## a shorted capacitor of polar (Pca21) Hf0.5Zr0.5O2 (111) between Pt(111) electrodes, 6 cation planes thick, ordered alloy, fcc Pt strained to fit the film, abrupt single-domain model, polarization counted from cubic fluorite, with 1/2 O removed for each outermost cation at its top interface, polarized away from the top interface
PBEsol on r²SCAN+rVV10 geometries results
remark: the same calculation in HSE06 missed its lab check
electron Schottky barrier height with polarization pointing away from the interface: 1.83 eV
electron barrier height for polarization directed toward the interface: 2.04 eV
p-type Schottky barrier with polarisation pointing away from the interface: 2.20 eV
hole barrier height for polarization directed toward the interface: 1.99 eV

## wurtzite-structured ZnO(0001) thin film with rhenium (0001) top and bottom electrodes shorted together, t = 8 cation planes, hcp Re with in-plane lattice set to the film's, uniformly polarized
PBEsol on r²SCAN+rVV10 geometries results
remark: the same calculation in HSE06 missed its lab check; an interface reacted; a band edge is near the Fermi level in r2SCAN+rVV10, so carriers may spill into the film
electron Schottky barrier height with polarization pointing away from the interface: -0.96 eV
electron barrier height for polarization directed toward the interface: -0.25 eV
p-type Schottky barrier with polarisation pointing away from the interface: 1.66 eV
hole barrier height for polarization directed toward the interface: 0.96 eV

## parallel-plate capacitor of wurtzite-type Al₀.₆₇Sc₀.₃₃N(0001) with both Pt(111) plates grounded, 8 cation planes thick, ordered alloy with zigzag chains of the rarer cation, fcc Pt strained to fit the film, single domain, with 1/3 O added for each outermost cation at its top interface, polarized away from the top interface
r²SCAN+rVV10 results
remark: the same calculation in HSE06 missed its lab check; an interface reacted
electron Schottky barrier height with polarization pointing away from the interface: 1.51 eV
electron barrier height for polarization directed toward the interface: 2.23 eV
p-type Schottky barrier with polarisation pointing away from the interface: 1.90 eV
hole barrier height for polarization directed toward the interface: 1.19 eV

## a shorted capacitor of polar (Pca21) Hf0.5Zr0.5O2 (001) between Ti-ended TiN(111) electrodes, 8 cation planes thick, ordered alloy, rock-salt TiN strained to fit the film, single domain, polarization counted from cubic fluorite, with Sn in place of all the outermost cations at its top interface, polarized toward the top interface
HSE06 band edges on the r²SCAN+rVV10 line-up results
remark: this method missed its lab check; an interface reacted
electron Schottky barrier height with polarization pointing away from the interface: 1.45 eV
electron barrier height for polarization directed toward the interface: 2.19 eV
p-type Schottky barrier with polarisation pointing away from the interface: 4.36 eV
hole barrier height for polarization directed toward the interface: 3.62 eV

## FE Hf₀.₅Zr₀.₅O₂(111) (Pca2_1) between (111)-oriented rhodium plates with no voltage across them, 6 cation planes thick, ordered alloy, fcc Rh strained to fit the film, abrupt single-domain model, polarization counted from cubic fluorite, with 1 O added for each outermost cation at its top interface, polarized toward the top interface
PBEsol on r²SCAN+rVV10 geometries results
remark: the same calculation in HSE06 missed its lab check
electron Schottky barrier height with polarization pointing away from the interface: 1.89 eV
electron barrier height for polarization directed toward the interface: 2.57 eV
p-type Schottky barrier with polarisation pointing away from the interface: 2.14 eV
hole barrier height for polarization directed toward the interface: 1.47 eV

## wurtzite Al₀.₆₇Sc₀.₃₃N(0001) film sandwiched between Ti-terminated TiN(111) electrodes under short-circuit conditions, 8 cation planes thick, ordered alloy with zigzag chains of the rarer cation, rock-salt TiN strained to fit the film, abrupt single-domain model, with 1 N removed and 1 O added for each outermost cation at its top interface, polarized toward the top interface
LDA on r²SCAN+rVV10 geometries results
remark: the same calculation in HSE06 missed its lab check; the electrode is strained by up to 5.6%; a band edge is near the Fermi level in r2SCAN+rVV10, so carriers may spill into the film
electron Schottky barrier height with polarization pointing away from the interface: 0.31 eV
electron barrier height for polarization directed toward the interface: -0.09 eV
p-type Schottky barrier with polarisation pointing away from the interface: 2.27 eV
hole barrier height for polarization directed toward the interface: 2.67 eV

## a shorted capacitor of polar (Pca21) Hf0.5Zr0.5O2 (001) between Mo(110) electrodes, 8 cation planes thick, ordered alloy, bcc Mo strained to fit the film, abrupt single-domain model, polarization counted from cubic fluorite, with Al in place of the metal of the electrode's first plane at its top interface, polarized away from the top interface
PBEsol on r²SCAN+rVV10 geometries results
remark: the same calculation in HSE06 missed its lab check; an electrode reconstructed
electron Schottky barrier height with polarization pointing away from the interface: 1.03 eV
electron barrier height for polarization directed toward the interface: 1.24 eV
p-type Schottky barrier with polarisation pointing away from the interface: 3.00 eV
hole barrier height for polarization directed toward the interface: 2.80 eV

## short-circuited Fe(001)/BaTiO₃(001)/Fe(001) capacitor with a tetragonal P4mm film, 16 cation planes thick, ending in TiO2 below and BaO above, bcc Fe strained to fit the film, abrupt single-domain model, polarized away from the top interface, reached by spontaneous reversal from the opposite polarity
RPBE on r²SCAN+rVV10 geometries results
remark: the same calculation in HSE06 missed its lab check; carriers spilled into the film in r2SCAN+rVV10, so barriers and fields reflect a pinned band edge, not the interface
electron Schottky barrier height with polarization pointing away from the interface: -0.11 eV
electron barrier height for polarization directed toward the interface: -0.16 eV
p-type Schottky barrier with polarisation pointing away from the interface: 2.02 eV
hole barrier height for polarization directed toward the interface: 2.07 eV

## polar o-phase (Pca21) Hf₀.₅Zr₀.₅O₂ (001) layer between two grounded Si-terminated CoSi₂ (001) contacts, 8 cation planes thick, ordered alloy, fluorite-type CoSi2 strained to fit the film, abrupt single-domain model, polarization counted from cubic fluorite, with 1/2 O added and 1/2 H added for each outermost cation at its top interface, polarized away from the top interface
LDA on r²SCAN+rVV10 geometries results
remark: the same calculation in HSE06 missed its lab check; the electrode is strained by up to 5.1%; an electrode reconstructed
electron Schottky barrier height with polarization pointing away from the interface: 1.99 eV
electron barrier height for polarization directed toward the interface: 1.30 eV
p-type Schottky barrier with polarisation pointing away from the interface: 1.97 eV
hole barrier height for polarization directed toward the interface: 2.66 eV

## wurtzite ZnO(0001) capacitor with shorted CoAl(110) electrodes, 8 cation planes thick, CsCl-type CoAl strained to fit the film, single domain
PBEsol on r²SCAN+rVV10 geometries results
remark: the same calculation in HSE06 missed its lab check; an interface reacted; carriers spilled into the film in r2SCAN+rVV10, so barriers and fields reflect a pinned band edge, not the interface
electron Schottky barrier height with polarization pointing away from the interface: -1.03 eV
electron barrier height for polarization directed toward the interface: -0.05 eV
p-type Schottky barrier with polarisation pointing away from the interface: 1.73 eV
hole barrier height for polarization directed toward the interface: 0.75 eV

## wurtzite Al₀.₇₅Y₀.₂₅N(0001) capacitor with B-terminated ZrB₂(0001) electrodes under short-circuit boundary conditions, film thickness: 8 cation planes, alloy order: zigzag minority-cation chains, electrodes: AlB₂-type ZrB₂ strained to the film, interfaces: abrupt, single domain
HSE06 band edges on the r²SCAN+rVV10 line-up results
remark: this method missed its lab check; the electrode is strained by up to 5.6%
electron Schottky barrier height with polarization pointing away from the interface: 1.11 eV
electron barrier height for polarization directed toward the interface: 2.15 eV
p-type Schottky barrier with polarisation pointing away from the interface: 2.93 eV
hole barrier height for polarization directed toward the interface: 1.88 eV

## shorted metal-ferroelectric-metal structure of Pca2_1 ZrO₂(111) with Ru(0001) as top and bottom electrodes, 6 cation planes thick, hcp Ru strained to fit the film, abrupt single-domain model, polarization counted from cubic fluorite, with 1/2 O added for each outermost cation at its top interface, polarized away from the top interface
TASK on r²SCAN+rVV10 geometries results
remark: the same calculation in HSE06 missed its lab check
electron Schottky barrier height with polarization pointing away from the interface: 2.52 eV
electron barrier height for polarization directed toward the interface: 2.25 eV
p-type Schottky barrier with polarisation pointing away from the interface: 2.56 eV
hole barrier height for polarization directed toward the interface: 2.83 eV

## a shorted capacitor of wurtzite Zn0.67Mg0.33O (0001) between Zr(0001) electrodes, 8 cation planes thick, ordered alloy with zigzag chains of the rarer cation, hcp Zr strained to fit the film, single domain
PBEsol with a finer k-mesh on r²SCAN+rVV10 geometries results
remark: the same calculation in HSE06 missed its lab check; an interface reacted; carriers spilled into the film in r2SCAN+rVV10, so barriers and fields reflect a pinned band edge, not the interface
electron Schottky barrier height with polarization pointing away from the interface: -0.86 eV
electron barrier height for polarization directed toward the interface: -0.14 eV
p-type Schottky barrier with polarisation pointing away from the interface: 2.47 eV
hole barrier height for polarization directed toward the interface: 1.75 eV

## a shorted capacitor of polar (Pca21) ZrO2 (001) on Ti-ended TiN(111) and under Mo(110), 8 cation planes thick, rock-salt TiN and bcc Mo strained to fit the film, abrupt single-domain model, polarization counted from cubic fluorite, polarized toward the top interface
RPBE on r²SCAN+rVV10 geometries results
remark: the same calculation in HSE06 missed its lab check
electron Schottky barrier height with polarization pointing away from the interface: 0.76 eV
electron barrier height for polarization directed toward the interface: 1.35 eV
p-type Schottky barrier with polarisation pointing away from the interface: 3.20 eV
hole barrier height for polarization directed toward the interface: 2.61 eV

## parallel-plate capacitor of wurtzite-type Al₀.₆₇Sc₀.₃₃N(0001) with both Mo(110) plates grounded, 8 cation planes thick, ordered alloy with zigzag chains of the rarer cation, bcc Mo strained to fit the film, abrupt single-domain model, with Ta in place of the metal of the electrode's first plane at its top interface, polarized away from the top interface
HSE06 band edges on the r²SCAN+rVV10 line-up results
remark: this method missed its lab check
electron Schottky barrier height with polarization pointing away from the interface: 1.09 eV
electron barrier height for polarization directed toward the interface: 1.81 eV
p-type Schottky barrier with polarisation pointing away from the interface: 3.19 eV
hole barrier height for polarization directed toward the interface: 2.47 eV

## wurtzite Zn₀.₆₇Mg₀.₃₃O(0001) film sandwiched between C-terminated TaC(111) electrodes under short-circuit conditions, film thickness 8 cation planes, less abundant cation ordered in zigzag chains, rock-salt-structured TaC strained in-plane to match the film, atomically sharp interfaces, single-domain state
PBEsol on r²SCAN+rVV10 geometries results
remark: the same calculation in HSE06 missed its lab check; a band edge is near the Fermi level in r2SCAN+rVV10, so carriers may spill into the film
electron Schottky barrier height with polarization pointing away from the interface: -0.98 eV
electron barrier height for polarization directed toward the interface: 0.72 eV
p-type Schottky barrier with polarisation pointing away from the interface: 2.57 eV
hole barrier height for polarization directed toward the interface: 0.87 eV

## shorted metal-ferroelectric-metal structure of Pca2_1 HfO₂(001) with Cr(110) as top and bottom electrodes, 8 cation layers thick, bcc Cr strained to match the film, single domain with abrupt interfaces, polarization relative to cubic fluorite
HSE06 band edges on the r²SCAN+rVV10 line-up results
remark: this method missed its lab check; the electrode is strained by up to 5.4%; sensitive to spin
electron Schottky barrier height with polarization pointing away from the interface: 2.10 eV
electron barrier height for polarization directed toward the interface: 2.25 eV
p-type Schottky barrier with polarisation pointing away from the interface: 4.04 eV
hole barrier height for polarization directed toward the interface: 3.90 eV

## a shorted capacitor of polar (Pca21) Hf0.5Zr0.5O2 (001) between TaC(001) electrodes, 8 cation planes thick, ordered alloy, rock-salt TaC strained to fit the film, abrupt single-domain model, polarization counted from cubic fluorite
r²SCAN+rVV10 results
remark: the same calculation in HSE06 missed its lab check; the electrode is strained by up to 5.3%
electron Schottky barrier height with polarization pointing away from the interface: 2.84 eV
electron barrier height for polarization directed toward the interface: 1.29 eV
p-type Schottky barrier with polarisation pointing away from the interface: 1.79 eV
hole barrier height for polarization directed toward the interface: 3.33 eV

## shorted metal-ferroelectric-metal structure of Pca2_1 HfO₂(111) with Ru(0001) as top and bottom electrodes, single-domain film of 8 cation planes, atomically sharp contacts to hcp ruthenium strained to match it, polarization with respect to the cubic fluorite phase
RPBE on r²SCAN+rVV10 geometries results
remark: the same calculation in HSE06 missed its lab check
electron Schottky barrier height with polarization pointing away from the interface: 1.95 eV
electron barrier height for polarization directed toward the interface: 2.17 eV
p-type Schottky barrier with polarisation pointing away from the interface: 2.60 eV
hole barrier height for polarization directed toward the interface: 2.38 eV

## a shorted capacitor of polar (Pca21) ZrO2 (001) between Ti-ended TiC(111) electrodes, 8 cation planes thick, rock-salt TiC strained to fit the film, abrupt single-domain model, polarization counted from cubic fluorite
spin-polarized r²SCAN+rVV10 on geometries relaxed without spin results
remark: the same calculation in HSE06 missed its lab check; the film became distorted at an interface
electron Schottky barrier height with polarization pointing away from the interface: 0.53 eV
electron barrier height for polarization directed toward the interface: 0.40 eV
p-type Schottky barrier with polarisation pointing away from the interface: 3.87 eV
hole barrier height for polarization directed toward the interface: 3.99 eV

## short-circuited Fe(001)/KNbO₃(001)/Fe(001) capacitor with a tetragonal P4mm film, 17 cation layers, KO-terminated, bcc Fe strained to match the film, abrupt interfaces, single domain
PBEsol on r²SCAN+rVV10 geometries results
remark: the same calculation in HSE06 missed its lab check; sensitive to the k-mesh; carriers spilled into the film in r2SCAN+rVV10, so barriers and fields reflect a pinned band edge, not the interface
electron Schottky barrier height with polarization pointing away from the interface: 0.23 eV
electron barrier height for polarization directed toward the interface: -0.46 eV
p-type Schottky barrier with polarisation pointing away from the interface: 1.31 eV
hole barrier height for polarization directed toward the interface: 2.00 eV